formula, symmetry, method, remark, highest phonon wavenumber at q = 0 (without LO–TO splitting) [cm^-1]
AlPdTe4, C2/m, HSE06, without LO-TO splitting, 286